With r2SCAN+rVV10, we obtain for ordered SiSe<sub>0.5</sub>S<sub>1.5</sub> (Cm) an elastic constant (C44) of 3.3 GPa, an elastic constant (C55) of 4.5 GPa, an elastic constant (C66) of 3.3 GPa, an elastic constant (C15) of -4.5 GPa, an elastic constant (C25) of 3.2 GPa and an elastic constant (C35) of 4.5 GPa.

Calculations on CdTiO3 (Pna21) with r²SCAN yield an elastic constant (C44) of 90.8 GPa, an elastic constant (C55) of 89.5 GPa and an elastic constant (C66) of 70.9 GPa.